Computed values

According to DFT (r2SCAN), As1 Sb1 Zn1 (No. 92) has a volume of 27.0 Å³/atom.